With DFT-PBEsol, we obtain for GeSb₂O₆ (No. 162) (remark: without LO-TO splitting) a maximum zone-center phonon frequency (no LO-TO splitting) of 634 1/cm.